Computed values

According to DFT-PBEsol, ordered Ge₀.₃₇₅Si₀.₆₂₅ (R3m, rhombohedral) has a formation energy of 0.01 eV per atom.
At the HISS level, AgAl₂CuSe₄ (I-42m, tetragonal) shows an electron effective mass m* of 0.18 m₀.
According to MS2, MgTiGa2 (P4/mmm) (+1.6% uniaxial strain along [001]) has a V/N of 16.3 A^3/atom.
According to GW (G0W0@HSE06), lithium tetraselenophosphate (Pmn2₁, orthorhombic) (external pressure of 1.5 GPa) has a calculated E_g of 3.74 eV.
At the AM05 level, Pt4Pd3Al (I4/mmm) shows an electronic density of states near the Fermi level (within about 0.2 eV) of 1.098 states/eV per atom.
At the DFT-r2SCAN level, AlC₄Hf₂Ti (Pmmm, orthorhombic) shows a V/N of 11.4 A^3/atom.
According to rVV10, hexagonal close-packed argon has a lowest zone-centre optic mode frequency (negative when imaginary) of 50.48 cm^-1.
According to r²SCAN-L, Co₂MgNb (P4/mmm, tetragonal) has an electronic density of states near the Fermi level (within about 0.2 eV) of 0.534 states/eV per atom, a spin polarisation near the Fermi level of 64.66 % and a max. atomic spin moment m_s of 0.833 Bohr magnetons.
At the optB88-vdW level, Li₂Se₃Ti (Imm2, orthorhombic) shows a V/N of 24.6 A^3/atom.
According to r²SCAN+SOC, LiPSr (P4/nmm, tetragonal) has a formation energy of -1.15 eV per atom.
At the DFT-HSE06 level, CuNiRu₂ (P4mm, tetragonal) shows an electronic density of states near the Fermi level (within about 0.2 eV) of 0.844 states/eV per atom and a mean Fermi speed of 4.531 10⁵ m/s.
At the r²SCAN+SOC level, NbMoGe4 (C2/m) shows a formation energy of -0.17 eV per atom.
According to HLE17, Al2S2Te (C2/m) has an electron effective mass m* of 0.81 m₀.
According to DFT-r2SCAN, MgAl2TiO6 (R3) (-3.6% uniaxial strain along [0001], other dimensions held) (remark: without LO-TO splitting) has a highest optical phonon frequency at Γ of 761 cm^-1.
At the DFT (LDA) level, AsNaSe₂ (R-3m, rhombohedral) shows an electron effective mass m* of 0.14 m₀.
According to HSE06+D3(BJ), ordered InTe₀.₂₅Se₀.₅S₀.₂₅ (Cm, monoclinic) has an electron effective mass m* of 0.13 m₀.
At the DFT-r2SCAN level, D03 triiron aluminide (biaxial ε_∥ = +3.6%, (111) plane) shows a lowest zone-centre optic mode frequency (negative when imaginary) of 174.7 cm^-1.
According to DFT-r2SCAN, BiCsF₄ (P4/mmm, tetragonal) has a calculated direct gap E_g,dir of 5.197 eV.
At the DFT-r2SCAN level, BrCdLiS (P3m1, trigonal) shows an a of 4.184 angstrom, a c-axis lattice parameter of 6.731 angstrom, a mass density of 3.764 g/cm^3 and an average nearest-neighbor distance ⟨d_NN⟩ of 2.468 angstrom.
At the DFT-HSE06 level, V2WMo (Fm-3m) (at 3 GPa) (remark: without LO-TO splitting) shows a highest optical phonon frequency at Γ of 307 cm^-1.
According to DFT-r2SCAN, TaTi₂W₂ (I4/mmm, tetragonal) (same cell size and shape as TaW₂Mo₂) has a ρ_0λ along c of 11.79 10⁻¹⁶ Ω m².
At the DFT-HSE06 level, AuLa₃N₃ (P4/mmm, tetragonal) (remark: doubtful: it includes the strain energy of another functional's geometry) shows a formation energy of -1.19 eV per atom.
At the DFT-HSE06 level, CoSi₂Zr₂ (C2/m, monoclinic) shows a lowest zone-centre optic mode frequency (negative when imaginary) of 130.3 cm^-1.
At the GFN1-xTB (tight binding) level, ordered MoS₀.₅Se₁.₂₅Te₀.₂₅ (P3m1, trigonal) (remark: doubtful: it relaxed to a cell whose proportions differ from the given one's by over 8%) shows a K_0 of 45 GPa.